First-principles data

At the rev-vdW-DF2 level, the reaction N2H4* → NH2NH* + H* on Mo(321) precovered with 1.2 PhEt per nm² (1.67 nm² cell, PhEt: ethylbenzene) shows a length of the breaking N-H bond in the transition state of 1.41 Å, an abs(ν_imag) at the TS, rigid slab of 1256 cm-1, a net atomic Bader charges summed over the adsorbate in the transition state of -0.35 e and a zero-point vibrational energy correction to the forward reaction barrier of -0.21 eV.